formula	space group	case	method	remark	result
ZrTaNb4N6	C2/m, No. 12	biaxially strained by +2% in the (100) plane	DFT-r2SCAN	-	first-shell Zr bond distance (max.) 2.271 angstrom; ε⊥ (normal to the (100) plane) -1.948 %
ZrCl4	P2/c, No. 13	biaxially strained by -0.75% in the (010) plane	PBE+D3(BJ)	-	first-shell Cl bond distance (max.) 2.680 angstrom; ε⊥ (normal to the (010) plane) 0.579 %
ZrS2	Pca21, No. 29	uniaxial ε_[100] = +1.5%, ε⊥ = 0	rev-vdW-DF2	-	computed Eg (direct) 1.135 eV
Sn6O	P-31m	-	DFT (LDA)	doubtful: it includes the strain energy of another functional's geometry	heat of formation -0.17 eV per atom